Simulation summary

ordered Sn₀.₅Ge₂Si₀.₅N₄ (space group F-43m), neutral Si on the Ge site (Si_Ge), supercell size: 28 atoms, reference: pure elements by r²SCAN => formation energy -2.31 eV
Y₂SiGe₂ (space group C2/m) by vdW-DF-cx (remark: doubtful: it includes the strain energy of another functional's geometry) => energy of mixing from Y2Ge3 and Y2Si3 in the Immm structure 17.97 meV/atom
Mo₄Cr₉ (space group R-3m) by HSE06 => formation energy 0.93 eV per atom
LaRuSi2 (space group P21/m) by r²SCAN => shortest distance between two atoms 2.386 Å